{"formula": "the reaction CH3CH(CH3)OH* → CH3CH(CH3)O* + H* on Rh(111) precovered with 1.9 (MeCp) per nm²", "case": "1.57 nm² cell", "xc": "harmonic transition-state theory on r2SCAN+rVV10//rev-vdW-DF2", "remark": "the same calculation in rev-vdW-DF2 missed its lab check on clean surfaces' barriers; any barrier to entering the layer is left out; the slab's lower magnetic state isn't used; may be too fast, as any rise to the separated fragments isn't counted", "base-10 logarithm of the reaction probability per incident gas molecule at 300 °C, if not blocked by the layer": -0.8}
{"formula": "reaction H2* → 2 H* on Ru(0001) precovered with 0.6 cymene per nm²", "case": "1.59 nm² cell, cymene: p-cymene", "xc": "harmonic transition-state theory on rev-vdW-DF2", "remark": "this method missed its lab check on clean surfaces' barriers; any barrier to entering the layer is left out", "base-10 logarithm of the reaction probability per incident gas molecule at 300 °C, if not blocked by the layer": 0.0}
{"formula": "the reaction MoOCl4* → MoCl4* + O* on Mo(321) precovered with 5.4 Si per nm²", "case": "1.11 nm² cell", "xc": "harmonic transition-state theory on r2SCAN+rVV10//rev-vdW-DF2", "remark": "the same calculation in rev-vdW-DF2 missed its lab check on clean surfaces' barriers; the barrier may be too high, as the path starts above the reactants' lowest state; may be too fast, as any rise to the separated fragments isn't counted; further bonds break past the saddle", "common logarithm of the reaction probability per molecule striking the surface from the gas at 300 °C": 0.0}
{"formula": "reaction Ir(EtCp)(chd)* → Ir(chd)* + (EtCp)* on Ir(111) precovered with 5.6 CO per nm²", "case": "1.61 nm² cell, chd: 1,3-cyclohexadiene", "xc": "harmonic transition-state theory on optB88-vdW//rev-vdW-DF2", "remark": "the same calculation in rev-vdW-DF2 missed its lab check on clean surfaces' barriers; any barrier to entering the layer is left out; DFT didn't follow the whole path; the saddle is mainly another motion than the bond's breaking; may be too fast, as any rise to the separated fragments isn't counted", "base-10 logarithm of the reaction probability per incident gas molecule at 300 °C, if not blocked by the layer": -1.2}